DFT results

| crystal | symmetry | method | result |
|---|---|---|---|
| C11H9F2N3O2 | #4 | r2SCAN+rVV10 | hole mass (along b) 5.0 m_e |
| C10H8I3N2Sb | #2 | r2SCAN+rVV10 | hole mass (at 5° from [101]) 1.7 m_e; hole mass (at 8° from [1−1−1]) 4.9 m_e; hole mass (at 5° from [110]) 31 m_e |
| TlAg2CdCl8 | #10 | r2SCAN+rVV10 | hole mass (along b) 3.2 m_e; hole mass (at 4° from [101]) 7.4 m_e; hole mass (at 8° from [10−1]) 43 m_e |
| scheelite-type CsTcO4 | - | r2SCAN meta-GGA | hole mass (in the ab plane) 11 m_e; hole mass (along c) 22 m_e |
| NpMoO4(OH)2 | P-1 | r2SCAN meta-GGA | hole mass (at 14° from [01−1]) 2.0 m_e; hole mass (at 15° from a) 2.2 m_e; hole mass (at 14° from [1−1−1]) 18 m_e |
| Tb2Hf2O5S2 | #139 | r2SCAN meta-GGA | hole mass (in the ab plane) 0.51 m_e |
| KFeB4O6F3 | #14 | r2SCAN+U | hole mass (along c) 19 m_e |
| Rb3LiSe2 | #72 | r2SCAN+rVV10 | hole mass (along c) 1.1 m_e; hole mass (along a) 5.2 m_e; hole mass (along b) 15 m_e |
| Rb3Y3NpSe8 | #166 | r2SCAN+rVV10 | hole mass (in the ab plane) 3.9 m_e; hole mass (along c) 34 m_e |
| C3H8AgN5O2 | P21 | r2SCAN+rVV10 | hole mass (along b) 3.6 m_e; hole mass (at 32° from [10−1]) 4.5 m_e; hole mass (at 14° from [101]) 6.3 m_e |
| C12H12N4O7 | P21 | r2SCAN+rVV10 | hole mass (along b) 0.81 m_e; hole mass (at 4° from a) 12 m_e; hole mass (at 4° from the normal to the ab plane) 48 m_e |
| AgBiNiF6 | P-31c | r2SCAN+U | hole mass (along c) 22 m_e |
| LaCdAsO | P4/nmm | r2SCAN meta-GGA | hole mass (in the ab plane) 0.33 m_e; hole mass (along c) 1.6 m_e |
| MnTiSnO6 | #102 | r2SCAN+U | hole mass (in the ab plane) 1.6 m_e; hole mass (along c) 1.9 m_e |
| Hg2CrF8 | #12 | r2SCAN+U+rVV10 | hole mass (at 23° from the normal to the ab plane) 1.7 m_e; hole mass (at 2° from [10−1]) 2.1 m_e |
| SrV4O9 | P4/n | r2SCAN+U | hole mass (in the ab plane) 10 m_e |